1. FrPtF6 (No. 166), -1% isotropic strain within the (0001) plane: DFT (r2SCAN) density of states within about 0.2 eV of the Fermi energy 1.610 states/eV per atom, elastic strain energy 0.072 meV/atom, mean biaxial stress (tension positive) -0.182 GPa
2. MgCdSe2 (No. 123): DFT (PBEsol) lowest zone-center optical phonon frequency (negative if imaginary) 49.20 cm⁻¹
3. Hf4Nb4InGa (No. 65): DFT (r2SCAN) volume 20 Å³/atom
4. Ta2Zr2Ru (No. 139), same cell size and shape as Ta2Nb2Ru: DFT (r2SCAN) theoretical bandgap energy 0.0 eV
5. CsCuCdS2 (Cmme), on the lattice of CsCuCdSe2: DFT (PBEsol) lowest zone-center optical phonon frequency (negative if imaginary) 13.10 cm⁻¹, one-third of the trace of the high-frequency dielectric tensor 4.875, static refractive index n(0) averaged over directions 2.208
6. Y2Si2CN6 (Immm): DFT (PBEsol) formation energy -0.8 eV/atom
7. Cu2GaAlSe2S2 (No. 1): WC harmonic average of the effective mass of holes over crystal directions 0.379 mₑ, mixing enthalpy with respect to I-4 Cu2GaAlSe4 and I-4 Cu2GaAlS4 1.577 meV/atom
8. ScZrIr2 (Cmmm): MACE-MPA-0 (machine-learned potential) (remark: doubtful: it relaxed to a cell whose proportions differ from the given one's by over 8%) volume 18 Å³/atom
9. VHfCN (No. 109): DFT (r2SCAN) mass per unit volume 10.03 g/cm3, average nearest-neighbor distance 2.119 Å, unit-cell edge length a 4.391 Å, c lattice constant 8.773 Å, average Hf-site bond length (6 nearest neighbors) 2.206 Å
10. Be4ZnSe5 (No. 160): PET-OMat-S (machine-learned potential) formation energy -0.8 eV/atom
11. Al3P2Sb (No. 119), +1% isotropic strain within the (001) plane: PET-OMat-S (machine-learned potential) elastic strain energy 1.451 meV/atom, mean biaxial stress (tension positive) 0.946 GPa
12. BSi2P (I-42d), -1.2% uniaxial strain along [100]: PET-MAD-S 1.6+D3(BJ) (machine-learned potential) elastic strain energy 0.999 meV/atom, σ (uniaxial, tension positive) -1.826 GPa
13. TiSiO4 (No. 186): MACE-MPA-0 (machine-learned potential) lowest zone-center optical phonon frequency (negative if imaginary) -65.36 cm⁻¹
14. LiScSTe (No. 156): hybrid DFT (HSE06) mass per unit volume 3.690 g/cm3, average nearest-neighbor distance 2.521 Å, unit-cell edge length a 3.992 Å, c lattice constant 6.898 Å, average Sc-site bond length (3 nearest neighbors) 2.586 Å
15. TaW2 (No. 67): DFT (r2SCAN) unit-cell edge length a 3.191 Å, lattice parameter b 4.564 Å, c lattice constant 13.60 Å, mass per unit volume 18.40 g/cm3, average nearest-neighbor distance 2.741 Å
16. WTa2Mo3 (No. 35): EAM (force field) lowest zone-center optical phonon frequency (negative if imaginary) 56.33 cm⁻¹
17. InBi (No. 129): HSE06+D3(BJ) density of states within about 0.2 eV of the Fermi energy 0.207 states/eV per atom
18. RbK4AuSb2 (R-3m): DFT (PBEsol) bulk modulus B0 17 GPa
19. Li2Ni3Si (No. 166): hybrid DFT (HSE06) second-order elastic constant C33 224.3 GPa, second-order elastic constant C44 60.08 GPa, Poisson's ratio (Voigt–Reuss–Hill average) 0.275, longitudinal wave speed cL in a polycrystal 6.287 km s⁻¹, S-wave velocity of the polycrystalline material 3.504 km s⁻¹, Debye temperature (elastic) 505.1 K
20. CuAuSn (P42/mmc): hybrid DFT (HSE06) volume 19 Å³/atom
21. Cs2AuBr (No. 123), same cell size and shape as Cs2AuCl: hybrid DFT (HSE06) theoretical bandgap energy 2.6 eV
22. Ni3B (No. 167): DFT (PBEsol) (remark: without LO-TO splitting) maximum zone-center phonon frequency (no LO-TO splitting) 695 cm⁻¹
23. LaCo2Ag (P4/mmm): DFT (LDA) volume 16 Å³/atom
24. δ-AuSn (P63/mmc): DFT (PBEsol) lowest zone-center optical phonon frequency (negative if imaginary) 53.38 cm⁻¹, ρph(300 K) in the ab plane 9.799 micro-ohm cm, phonon-limited resistivity along the c axis at 300 K 13.67 micro-ohm cm, dimensionless electron–phonon coupling λel-ph 0.485, electronic mean free path at T = 300 K 10.58 nm [measured: resistivity 10 μΩ cm (nickel arsenide structure, 298 K, approximate)]